We ran DFT-PBE on Pt3IrNbTa3 (space group No. 25) (no spin) and found that its bulk modulus is 246 GPa.
We ran DFT-PBE on Hf2TaB6 (space group P6/mmm) and found that its density is 11.48 g/cm³ and its states at Fermi level is 0.19 per eV per atom.